compound	symmetry	system	functional	distance from the Gd atom to its nearest neighbour, N (charge +1) [Å]	displacement of the Gd atom from the lattice site (charge +1) [Å]	distance from the Gd atom to its nearest neighbour, N (charge 0) [Å]	displacement of the Gd atom from the lattice site (charge 0) [Å]	distance from the Gd atom to its nearest neighbour, N (charge -1) [Å]	displacement of the Gd atom from the lattice site (charge -1) [Å]
h-boron nitride	#194	Gd substituting for B (GdB)	hybrid DFT (HSE06)	2.12	1.27	2.11	1.08	2.14	1.14